According to r²SCAN, a neutral Sc vacancy defect (next to 3 C) in Sc$_{8}$C$_{3}$Se$_{4}$O in R$\bar{3}$m, #166 (32-atom host supercell) has an average nearest-neighbor outward relaxation at the defect site of 0.133 Å and a largest atomic shift in the host crystal of 0.148 Å.
At the r2SCAN+rVV10 level, TiMo3Te8 in Pmm2 shows an average DOS within approximately ±0.4 eV of the Fermi level of 0.428 states/eV per atom.
According to rev-vdW-DF2, Hf$_{2}$Sn(001) surface in I4/mmm, #139 (4.8 Å thick) has an average DOS within approximately ±0.2 eV of the Fermi level of 1.462 states/eV per atom.
According to HSE06, MoPtPdNi(110) surface in P4mm, #99 (3.8 Å thick) has an average DOS within approximately ±0.2 eV of the Fermi level of 0.700 states/eV per atom.
According to HSE06, Ti replacing Zr (14-fold site) in Zr$_{3}$Pt$_{5}$ in P4/mmm, #123 (substitution level 1/12) has an average DOS within approximately ±0.4 eV of the Fermi level of 0.354 states/eV per atom.
At the r²SCAN level, HfW$_{3}$N$_{2}$ in P4mm, #99 shows a formation energy per atom of -0.7 eV per atom.
At the GGA-PBEsol level, LaY2Fe9 in R-3m shows a volume per atom of 15 A^3/atom.
According to GGA-PBEsol, Sb replacing Ni in awaruite (Ni$_{3}$Fe) (substitution level 1/24) has an average DOS within approximately ±0.4 eV of the Fermi level of 0.955 states/eV per atom, a spin polarisation in the vicinity of the Fermi level of -60.99 %, a net spin magnetization integrated over the cell of 36.77 μB and a max. atomic spin moment m$_{s}$ of 2.908 μB.